Ta at the Σ13(510)[001] symmetric tilt GB in bcc Mo, occupying Mo lattice sites, 1.32 solutes per nm² / LAK + Landauer transport (remark: the same calculation in r2SCAN missed its lab check on pure metals' clean boundaries; may not be converged) / impurity-induced excess boundary resistance (resistance × area): 0.006 fΩ m² / specific resistance (resistance × area): 0.631 fΩ m² / mean electron reflection probability: 42.9 % / Landauer conductance per unit area: 0.6804 ×10¹⁵ S/m²
TiN (Fm-3m), interstitial Zn / r²SCAN / Bader charge on Zn: 0.84 e / local magnetic moment on Zn: 0.0 Bohr magnetons / V_rel: 19.0 Å3 / minimum Zn-N distance: 1.90 Å / minimum Zn-Ti distance: 2.24 Å
amorphous In-Ga-Zn oxide (In:Ga:Zn = 5:1:3), O atom (neighbours Ga at 1.89 Å (which has 4 O), Zn at 2.02 Å (4 O), In at 2.24 Å (6 O), In at 2.42 Å (5 O); 2.7 Å from the defect) at an O vacancy (charge 0; the missing O was bonded to 4 In; nearest metals In at 1.7 Å, In at 1.9 Å, In at 2.1 Å, In at 2.6 Å and Zn at 3.2 Å), 1 eV broadening, energy scale calibrated to ZnO's measured peak / LAK with a full core hole on r2SCAN geometries (remark: not checked against measurements; a learned potential made the glass; it may ionize in a larger cell) / O K-edge absorption intensity at the top of peak 1 of 2 (as a cross section): 0.94 Mb / cross section at the 2nd of 2 maxima in the O K-edge NEXAFS: 0.95 Mb
gas-phase reaction CuCp(thf) → CuCp + THF, thf: tetrahydrofuran / a collision-limit estimate on ωB97M(2)//PBE0-D3(BJ) (remark: not checked against measurements) / upper limit of log10 k∞ (k∞ in s⁻¹) at 200 °C: 5.1 / upper limit of log10 k∞ (k∞ in s⁻¹) at 300 °C: 7.4 / upper limit of log10 k∞ (k∞ in s⁻¹) at 400 °C: 9.0